Calculated properties

When a neutral Si vacancy (next to 3 Ge, 2 Si and 5 W) in ordered W0.75Mo0.25Ge0.5Si1.5 (C2/m, monoclinic) (calculated in a cell of 36 atoms) is calculated with PBEsol, the density of states within about 0.4 eV of the Fermi level is 0.304 states/eV per atom.
We ran r²SCAN+D3(BJ)-ATM on neutral interstitial N in ordered In0.125Ga0.75Al0.125N (P3m1, trigonal) (calculated in a cell of 48 atoms) and found that its net spin moment of the cell is 1 μB and its largest spin moment on one atom is 0.317 μB.
We ran r²SCAN+SOC on ZnY6Se5 (010) (C2/m, monoclinic) (18.2 Å thick layer) and found that its work function is 2.64 eV.
We ran r2SCAN on Al incorporated on the Ga sublattice (4-fold site) in Ga2Rh2Y (Cmme, orthorhombic) (substitution level 1/12) and found that its substitution energy is -0.28 eV.
When AlTaZrC (10-10) (P6_3mc, hexagonal) (13.7 Å thick layer) is calculated with PET-MAD-S 1.6 (machine-learned potential), the surface energy is 2.65 J/m2.
When Pd2Te (001) (I4/mmm, tetragonal) (4.1 Å thick layer) is calculated with PBEsol (remark: doubtful), the density of states within about 0.2 eV of the Fermi level is 0.451 states/eV per atom.
We ran HSE06 on RhNbTaTi (P4mm, tetragonal) (remark: doubtful: it includes the strain energy of another functional's geometry) and found that its formation energy is -0.44 eV/atom.
We ran r²SCAN+rVV10 on P substituting for N (site 2 of 8) in W2Mo5CrN8 (P3m1) (3.12% P) and found that its density of states within about 0.4 eV of the Fermi level is 0.442 states/eV per atom.
When W incorporated on the Sc sublattice in Ga2CuSc (P4/mmm, tetragonal) (substitution level 1/8) is calculated with r2SCAN, the lattice constant a is 3.977 Å, the lattice constant c is 3.930 Å, the mean distance from the doped site to its 12 nearest neighbours is 2.754 Å and the change in volume per atom is -2.124 %.
We ran r2SCAN on ordered AgZnAl0.5Ga0.5Se3 (P1, triclinic) and found that its hole mass (harmonic mean over directions) is 0.896 m_e, its shear modulus (Hill average) is 21.83 GPa, its Young's modulus (Hill average) is 58.40 GPa, its energy of mixing from AgZnGaSe3 and AgZnAlSe3 in the Cm structure is 0.331 meV/atom, its Poisson's ratio (Hill average) is 0.338 and its longitudinal speed of sound in a polycrystal is 4.113 km/s.
We ran r2SCAN on ordered Cd0.625Hg0.375Te (Fmm2, orthorhombic) and found that its lattice constant a is 9.328 Å, its lattice constant b is 18.59 Å and its lattice constant c is 13.06 Å.
When Ta substituting for Zr (site 1 of 2) in Zr4SnS8 (R-3m) (1 in 8) is calculated with r2SCAN, the density of states within about 0.4 eV of the Fermi level is 0.404 states/eV per atom.